Computed values

r2SCAN run on LaRh2In3 (P6/mmm) finished: computed band gap = 0.00 eV